ZnHfPtPd in #216, using the MgHfPtPd cell parameters by vdW-DF-cx -> density of states within about 0.2 eV of the Fermi energy 0.526 states/eV per atom, Fermi-surface average of vF 5.817 10⁵ m/s
Ca2IrPt3 in #166 by HSE -> incompressibility 155 GPa
ZrTiNi2Ge4 in P4mm, at 10 GPa by r2SCAN+rVV10 -> density of states within about 0.2 eV of the Fermi energy 0.628 states/eV per atom
Mg4CdZnS6 in #10 by GGA-PBEsol -> lowest zone-center optical phonon frequency (negative if imaginary) 68.89 cm⁻¹, direction-averaged optical dielectric constant 6.607, orientation-averaged phonon thermal conductivity at 300 K 1.656 W m-1 K-1, orientation-averaged phonon thermal conductivity at 300 K for isotopically pure material 1.663 W m-1 K-1, orientationally averaged refractive index in the long-wavelength limit 2.571